Computed values

crystal, symmetry, case, functional, remark, result
one Zn atom replacing one Si atom 1.9 Å under the Si-terminated (10-12) face of TaSi2, -, -, rev-vdW-DF2, -, signed vertical distance of Zn above the clean slab's top atoms -2.00 Å; Zn displacement from the ideal lattice site 0.12 Å; distance between Zn and the closest Si atom 2.53 Å; distance between Zn and the closest Ta atom 2.63 Å; AIM atomic charge q_Zn -0.20 e; maximum displacement of the host atoms 0.10 Å
an N dangling bond (backed by two Ga and one Al) near the interface of Si3N4 on the polar faces of Al0.25Ga0.75N, -, "0.8 Å into the Al0.25Ga0.75N from interface 2, the N face, (000-1), of Al0.25Ga0.75N against Si3N4, total charge +1, reaction: N-H + H on an anion → bare N + H2", r²SCAN, one path at one site in one model; an end point may not be fully relaxed; the path dips below its start; not checked against measurements, "ΔE of the initial state vs. lone neutral DB, free H2 and one hole at E_VBM(Al0.25Ga0.75N) -5.42 eV"
gaseous IrBr(CO)2, -, name: bromodicarbonyliridium, ωB97X-D3(BJ), -, Hirshfeld charge of the iridium atom 0.10 e; Hirshfeld charge of the bromine atom -0.17 e; Hirshfeld charge q(CO) of each carbonyl ligand 0.03 e
"ZrO2:Y (Pca2₁, 6.25% cation-site substitution, 1.56% of O sites vacant for charge balance)", -, "in-plane cell vectors of the polar phase's (001) plane scaled by -1% biaxial strain, own orientation of lowest energy, one special quasi-random Zr30Y2O63 cell", GGA-PBEsol, not checked against measurements, total energy relative to the ferroelectric orthorhombic (Pca2_1) film 0.0 meV per formula unit
gas-phase reaction TiCp(OMe)3 + H2O → TiCp(OH)(OMe)2 + MeOH, -, -, CCSD(T)//PBE0-D3(BJ), not checked against measurements, enthalpy change of the reaction at 298 K 13.3 kJ mol⁻¹
"Pca2_1 Hf0.5Zr0.5O2:W with 12.5% W and 6.25% charge-compensating vacancies, both on the cation sublattice", -, "fully relaxed, one Zr14Hf12W4O64 special quasirandom structure (SQS), single-domain, x_1 along the long axis and x_3 along P, with P referenced to fluorite", r²SCAN, "not checked against measurements; the polar phase is strongly distorted; uncertain, as one strain is very soft", piezoelectric charge coefficient (d31) -11.0 pm/V; piezoelectric charge coefficient (d32) 1.2 pm/V; piezoelectric charge coefficient (d15) -16.0 pm/V; piezoelectric charge coefficient (d24) 3.1 pm/V
HZO, Cmmm, point defect C_{Hf}, DD-RSH-CAM, -, trap level Et − Ev (0/+1) 1.68 eV; trap depth Ec − Et (0/+1) 4.77 eV; trap level Et − Ev (-2/0) 5.16 eV; trap depth Ec − Et (-2/0) 1.30 eV
amorphous HfO2 with 6.7 OH per nm², -, "tetrakis(dimethylamido)hafnium adsorbed on a full inhibitor layer of hexamethyldisilazane (bound by SiMe3(NHSiMe3) + H* → SiC3H9* + SiC3H11N; 2.5 per nm²), 1.19 nm² cell", optB88-vdW//r2SCAN+rVV10, not checked against measurements; one patch of a glass that a learned potential made, molecular ΔE_ads (negative for binding) -1.07 eV